Calculated properties

## LuPdIn (P-62m), +1% biaxial strain in the (0001) plane
DFT-PBEsol results
remark: doubtful
energy difference ΔE with respect to the unstrained lattice: 1.920 meV per atom

## triclinic CdZnPt2F12 (P-1), -4.5% biaxial strain in the (001) plane, other dimensions held
SevenNet-0+D3(BJ) (machine-learned potential) results
energy difference ΔE with respect to the unstrained lattice: 15.49 meV per atom
mean in-plane stress σ_∥ (positive = tensile): -4.542 GPa

## monoclinic GeSiN2O (Cm), -2.4% biaxial strain in the (001) plane
PET-MAD-S 1.6 (machine-learned potential) results
energy difference ΔE with respect to the unstrained lattice: 13.53 meV per atom
mean in-plane stress σ_∥ (positive = tensile): -7.187 GPa

## tetragonal HfTiO4 (I-4m2), +2% biaxial strain in the (001) plane, other dimensions held
DFT-PBEsol results
energy difference ΔE with respect to the unstrained lattice: 13.68 meV per atom
mean in-plane stress σ_∥ (positive = tensile): 8.700 GPa

## monoclinic LaAgW2O8 (C2/m), -3% biaxial strain in the (001) plane, other dimensions held
PET-OMAD-S (machine-learned potential) results
energy difference ΔE with respect to the unstrained lattice: 14.38 meV per atom
mean in-plane stress σ_∥ (positive = tensile): -5.675 GPa

## cubic Ba2ZrSnO6 (Fm-3m), +0.75% uniaxial strain along [111]
PET-OMAD-S (machine-learned potential) results
energy difference ΔE with respect to the unstrained lattice: 0.533 meV per atom
uniaxial stress (+ tensile, − compressive): 1.585 GPa

## cubic TiNi2In (Fm-3m), -0.75% biaxial strain in the (001) plane
MACE-MPA-0 (machine-learned potential) results
energy difference ΔE with respect to the unstrained lattice: 0.415 meV per atom
mean in-plane stress σ_∥ (positive = tensile): -0.599 GPa

## MoTe2, free-standing 2D crystal, +1.6% uniaxial strain in its plane, at right angles to a shortest lattice vector, other dimensions held
CHGNet 0.3.0+D3(BJ) (machine-learned potential) results
energy difference ΔE with respect to the unstrained lattice: 1.915 meV per atom
uniaxial stress (tension positive): 1.063 N/m

## Bi2Sb2Se3Te3 (Pm), -1.5% biaxial strain in the (001) plane, other dimensions held
PET-MAD-S 1.6+D3(BJ) (machine-learned potential) results
energy difference ΔE with respect to the unstrained lattice: 3.736 meV per atom
mean in-plane stress σ_∥ (positive = tensile): -1.342 GPa

## trigonal Hg2Zn2SeSTe2 (P3m1), +3% uniaxial strain along [0001]
DFT-PBEsol results
energy difference ΔE with respect to the unstrained lattice: 5.949 meV per atom
uniaxial stress (+ tensile, − compressive): 2.397 GPa

## SnSb2S2Te2, free-standing 2D crystal, -1% biaxial strain in its plane
PET-OMAD-S (machine-learned potential) results
energy difference ΔE with respect to the unstrained lattice: 0.892 meV per atom
mean normal membrane stress (tension positive): -0.743 N/m

## orthorhombic TiIrO4 (Pmmm), +1% uniaxial strain along [010]
MACE-MPA-0 (machine-learned potential) results
energy difference ΔE with respect to the unstrained lattice: 1.079 meV per atom
uniaxial stress (+ tensile, − compressive): 3.101 GPa

## monoclinic HgZn5Se6 (Pm), +2% biaxial strain in the (001) plane, other dimensions held
SevenNet-l3i5 (machine-learned potential) results
energy difference ΔE with respect to the unstrained lattice: 7.332 meV per atom
mean in-plane stress σ_∥ (positive = tensile): 2.268 GPa

## trigonal Bi3Te2Se (P3m1), -3% uniaxial strain along [1-100]
PBE+D3(BJ) results
energy difference ΔE with respect to the unstrained lattice: 4.752 meV per atom
uniaxial stress (+ tensile, − compressive): -1.530 GPa

## WMoS4, sheet, +1.5% uniaxial strain along a shortest lattice vector, other dimensions held
Stillinger-Weber (force field) results
energy difference ΔE with respect to the unstrained lattice: 2.270 meV per atom
uniaxial stress (tension positive): 1.693 N/m

## InGaTe2 (I222), +1.5% uniaxial strain along [100]
DFT-PBE results
energy difference ΔE with respect to the unstrained lattice: 0.954 meV per atom
uniaxial stress (+ tensile, − compressive): 0.726 GPa

## cubic CsBiO3 (Pm-3m), -1.6% uniaxial strain along [001]
PET-OMat-S (machine-learned potential) results
energy difference ΔE with respect to the unstrained lattice: 2.364 meV per atom
uniaxial stress (+ tensile, − compressive): -2.823 GPa

## monoclinic GaIn3N4 (Pm), +2% biaxial strain in the (001) plane
DFT-PBE results
energy difference ΔE with respect to the unstrained lattice: 8.134 meV per atom
mean in-plane stress σ_∥ (positive = tensile): 4.425 GPa

## SnSi3 (P-4m2), +2% biaxial strain in the (110) plane, other dimensions held
SevenNet-0 (machine-learned potential) results
energy difference ΔE with respect to the unstrained lattice: 8.227 meV per atom
mean in-plane stress σ_∥ (positive = tensile): 2.741 GPa

## PdNiGeSi (Pmn21), +3% biaxial strain in the (001) plane
PET-OMAD-S (machine-learned potential) results
energy difference ΔE with respect to the unstrained lattice: 14.81 meV per atom
mean in-plane stress σ_∥ (positive = tensile): 5.414 GPa

## dolomite CaMgC2O6 (R-3), -2.4% biaxial strain in the (0001) plane
DFT-PBEsol results
energy difference ΔE with respect to the unstrained lattice: 8.577 meV per atom
mean in-plane stress σ_∥ (positive = tensile): -5.208 GPa

## tetragonal ZrTiS4 (I-4m2), +2% biaxial strain in the (110) plane, other dimensions held
DFT-PBEsol results
energy difference ΔE with respect to the unstrained lattice: 5.603 meV per atom
mean in-plane stress σ_∥ (positive = tensile): 2.232 GPa

## Zn2SSe (P3m1), +1% biaxial strain in the (0001) plane
PET-OMat-S (machine-learned potential) results
energy difference ΔE with respect to the unstrained lattice: 1.749 meV per atom
mean in-plane stress σ_∥ (positive = tensile): 1.258 GPa

## trigonal TiPt4Te6Se4 (P3m1), +2.4% biaxial strain in the (0001) plane
rev-vdW-DF2 results
energy difference ΔE with respect to the unstrained lattice: 11.61 meV per atom
mean in-plane stress σ_∥ (positive = tensile): 3.199 GPa

## zinc-blende InSb, +1% uniaxial strain along [111]
PET-MAD-S 1.6 (machine-learned potential) results
energy difference ΔE with respect to the unstrained lattice: 0.859 meV per atom
uniaxial stress (+ tensile, − compressive): 0.741 GPa

## cubic SrVO3, -1.5% biaxial strain in the (110) plane
PET-OMat-S (machine-learned potential) results
energy difference ΔE with respect to the unstrained lattice: 5.177 meV per atom
mean in-plane stress σ_∥ (positive = tensile): -4.756 GPa

## hexagonal ZnS, -1.5% biaxial strain in the (0001) plane, other dimensions held
PET-OMat-S (machine-learned potential) results
energy difference ΔE with respect to the unstrained lattice: 4.966 meV per atom
mean in-plane stress σ_∥ (positive = tensile): -2.617 GPa

## monoclinic Zr2TiSnS8 (C2/m), +2.4% biaxial strain in the (100) plane, other dimensions held
DFT-PBE results
energy difference ΔE with respect to the unstrained lattice: 7.022 meV per atom
mean in-plane stress σ_∥ (positive = tensile): 1.893 GPa

## trigonal Sc2Ge2Se2S3 (P3m1), -0.5% biaxial strain in the (0001) plane
rVV10 results
energy difference ΔE with respect to the unstrained lattice: 0.458 meV per atom
mean in-plane stress σ_∥ (positive = tensile): -0.597 GPa

## rhombohedral Sn2GeSi2 (R3m), +2% biaxial strain in the (0001) plane, other dimensions held
GFN1-xTB (tight binding) results
energy difference ΔE with respect to the unstrained lattice: 9.032 meV per atom
mean in-plane stress σ_∥ (positive = tensile): 2.593 GPa

## monoclinic Co5Pd2 (C2/m), +3% biaxial strain in the (100) plane
DFT-PBEsol results
remark: doubtful
energy difference ΔE with respect to the unstrained lattice: 22.90 meV per atom

## ZrNCl, free-standing 2D crystal, +1.5% uniaxial strain in its plane, at right angles to a shortest lattice vector
DFT (LDA) results
energy difference ΔE with respect to the unstrained lattice: 1.729 meV per atom
uniaxial stress (tension positive): 2.003 N/m